{"compound": "oxygen vacancy (V_O) in amorphous indium gallium zinc oxide with In:Ga:Zn = 1:4:1", "system": "realization no. 6 of the 174-atom cell", "method": "HSE06", "remark": "a learned potential made the glass; not checked against measurements; the highest saddle's energy is only estimated", "long-range migration barrier from the deepest site (charge +2) [eV]": 1.69}
{"compound": "cyclic C(CH3)(NCH3)N(CH3)SiH adsorbed on the Ir(111) surface", "method": "r2SCAN+rVV10//rev-vdW-DF2", "remark": "the same calculation in rev-vdW-DF2 missed its lab check; a bond is so stretched that an adsorbate may be little more than its pieces; some starts fell apart, so it may be short-lived", "formation energy (against CH4(g), NH3(g), SiH4(g) and H2(g)) [eV]": 1.99}
{"compound": "monoclinic HfO2", "space_group": "P21/c", "system": "Ag on Hf's site, net spin 1 μB at charge +2 and 0 μB at charge +1, in a metastable form at charge +1", "method": "DD-r2SCAN", "remark": "such values missed their lab check", "vertical emission energy if radiative (electron capture at charge +2) [eV]": 4.63}
{"compound": "HfF4(100) facet", "system": "reaction Hf(hfac)2* + F* + Hhfac(g) → Hf(hfac)3* + HF(g) at a top Hf atom (originally bonded to 6 F), 1.52 nm² supercell", "method": "rev-vdW-DF2//r2SCAN+rVV10", "remark": "not checked against measurements; a state may be metastable; crowded by its periodic images", "reaction energy of the ligand's uptake [eV]": 0.83}
{"compound": "reaction of NH2OH, via its O atom, with the Ga2O3 cluster model Ga(OH)2(H2O)-OGa(OH)2(H2O) that breaks the Ga–O bond in aqueous solution", "system": "1 M etchant, 3 more waters treated explicitly, bond from the metal to the incoming group forms first", "method": "r2SCAN-D4/SMD//B3LYP-D4", "remark": "this method missed its lab check; the change with temperature is unreliable; the metal has fewer neighbors than in many solids, so may react far more easily than its film; the metal may hold too few waters; ωB97M-V's barriers on metals are below measured ones; forms with a further bridge, which can be much lower, were left out", "log10 of the Eyring rate per bond in s⁻¹ (80 °C, 1 mol/L of etchant)": 8.7}
{"compound": "a-InGaZnO (In:Ga:Zn = 2:1:3)", "system": "In atom (bonded to 5 O; to 6 O without the defect; 2.52 Å from the defect) at interstitial H (charge -1; as H on metal; nearest metals In at 1.8 Å, In at 2.5 Å, In at 2.9 Å, In at 3.2 Å and Zn at 3.3 Å)", "method": "HSE06 on r2SCAN geometries", "remark": "such values missed their lab check, which had only other elements; a learned potential made the glass; usually not the lowest form at this charge", "quadrupole coupling C_Q of ¹¹⁵In [MHz]": -259}
{"compound": "a-Si2N2O with NH2, OH and NH surface densities of 1.7, 3.4 and 3.4 nm⁻²", "system": "reaction N-H* + SiMe3(NMe2) → N-SiMe3* + HNMe2 (SiMe3(NMe2) = (dimethylamino)trimethylsilane), 1.18 nm² supercell, gas pressure 10 Pa", "method": "transition-state theory on rev-vdW-DF2//r2SCAN+rVV10", "remark": "this method missed its lab check on sticking probabilities; its edge-sharing tetrahedra may be unusually reactive; one patch of a glass that a learned potential made; the slab has a lower form; with estimated vibrations", "log10 of the net rate per site in s⁻¹, ignoring competing reactions (150 °C)": -9.3, "log10 of the net rate per site in s⁻¹, ignoring competing reactions (250 °C)": -8.0, "log10 of the net rate per site in s⁻¹, ignoring competing reactions (350 °C)": -7.1, "log10 of the net rate per site in s⁻¹, ignoring competing reactions (450 °C)": -6.5}
{"compound": "Ga dangling bond (backed by three N) with Ge in place of the Ga near the interface of Al2SiO5 on GaN(0001)", "system": "Ga-face GaN(0001)/Al2SiO5, interface no. 1, 0.8 Å on the GaN side", "method": "HISS", "remark": "one site in one model; the same calculation in HSE06 missed its lab check", "transition level above valence band of GaN (+2/+1) [eV]": 1.55, "transition level above valence band of GaN (+1/0) [eV]": 2.21}
{"compound": "amorphous Si3N4 film surface with NH2 and NH site densities of 4.3 and 4.3 nm⁻², respectively", "system": "MoO2Br2 adsorbed on a full inhibitor layer of acetylacetone (enol) (bound by Hacac + NH2* → C5H7O2* + NH3; 3.4 per nm²), less one molecule per cell,, surface cell area 1.16 nm²", "method": "r2SCAN+rVV10", "remark": "not checked against measurements; one patch of a glass that a learned potential made; the slab has a lower form", "molecular adsorption energy (negative if bound) [eV]": -1.01}
{"compound": "the reaction HCOOH* → COOH* + H* on Mo(110) precovered with 10.7 F per nm²", "system": "1.12 nm² cell", "method": "harmonic transition-state theory on r2SCAN+rVV10//rev-vdW-DF2", "remark": "the same calculation in rev-vdW-DF2 missed its lab check on clean surfaces' barriers; the layer rearranges into a higher form than its reference, and a lower one may exist; the layer has a lower arrangement that the search missed; the barrier may be too high, as the path starts above the reactants' lowest state", "log10 of the forward rate constant in s⁻¹ (200 °C)": 9.1, "log10 of the forward rate constant in s⁻¹ (300 °C)": 9.8, "log10 of the forward rate constant in s⁻¹ (400 °C)": 10.3, "log10 of the backward rate constant in s⁻¹ (300 °C, per site at unit coverages)": 3.9}
{"compound": "one In atom on suspended single-layer 1H-WSe2 with two adjacent Se2 double vacancies, each an empty column", "system": "landing site, 77 atoms in the sheet supercell", "method": "HSE06+rVV10 on r2SCAN+rVV10 geometries", "highest filled level relative to the vacuum (on the atom's side) [eV]": -5.30, "lowest empty level relative to the vacuum (on the atom's side) [eV]": -4.40}
{"compound": "CNH2(ads) on CoAl(110) with Al/Co termination", "method": "RPBE//rev-vdW-DF2", "remark": "the same calculation in rev-vdW-DF2 missed its lab check", "formation energy (against CH4(g), NH3(g) and H2(g)) [eV]": 1.25}
{"compound": "SiO2 (amorphous, dried, strained and exposed Si, free OH: 1.4/nm²)", "system": "S atom (bonded to 3 O and C) of intact adsorbed MeSO3H, at a coverage of 0.69/nm²", "method": "r2SCAN+rVV10", "remark": "one small patch, and a learned potential made the glass; the surface is metastable, as it has a lower form; at best metastable, as a reacted form is lower", "shortest bond length S-O [Å]": 1.42, "longest bond length S-O [Å]": 1.55, "bond length S-C [Å]": 1.76, "height above the adsorbate-free surface's top heavy atom [Å]": 0.9}
{"compound": "amorphous InGaZnO4 of low density (5.24 g/cm³)", "system": "Zn atom (bonded to 4 O; 2.57 Å from the defect) at interstitial H (charge +1; as a hydroxyl; nearest metals Ga at 2.3 Å, Zn at 2.6 Å, Zn at 2.8 Å, Ga at 3.3 Å and In at 3.5 Å)", "method": "HSE06 on r2SCAN geometries", "remark": "such values missed their lab check; a learned potential made the glass", "quadrupole coupling C_Q of ⁶⁷Zn [MHz]": 13.2}
{"compound": "gas-phase dissociative ionization e⁻ + AlCpCl → AlCp⁺ + Cl + 2 e⁻", "method": "PBE0-D3(BJ)//ωB97X-D3(BJ)", "remark": "not checked against measurements", "thermochemical threshold energy at 0 K [eV]": 10.35}
{"compound": "interstitial Al atom in amorphous SiOC with 9% C and no H", "system": "charge state 0, averaged over the lowest-energy site in each cell", "method": "DD-PBE0 on r2SCAN geometries", "remark": "not checked against measurements; the glass is a bond-switching model", "solution energy (against a free Al atom) [eV]": -2.69}